Calculated properties

monoclinic Ga6As2Sb3P [#8] / DFT (PBEsol) / D_calc: 5.339 g/cm³ / mean nearest-neighbour (NN) spacing: 2.469 Å / unit cell dimension a: 21.42 Å / b-axis lattice constant: 4.129 Å / cell parameter along the c axis: 6.784 Å / angle between the a and c axes of the conventional cell: 90.02 degrees
cubic PdAu7 [#225] / DFT (PBEsol) / average DOS within approximately ±0.4 eV of the Fermi level: 0.291 states/eV per atom / frequency of the highest optical mode at Γ in the computed cell: 167.9 cm-1 / ΔE_mix vs. Fm-3m Au and Fm-3m Pd: -44.66 meV per atom
tetragonal In4AlP4Sb [#82] / DFT (PBEsol) / atomic volume: 26 Å^3/atom
Mg6CrZnO8 [P4/mmm], P substituting for O (next to 4 Mg and 2 Zn), 1 in 16 / r2SCAN meta-GGA / average DOS within approximately ±0.4 eV of the Fermi level: 0.035 states/eV per atom / electron spin polarization in an energy window around E_F: 99.75 % / total magnetization of the cell: 7 μB / largest local magnetic moment (spin contribution): 2.801 μB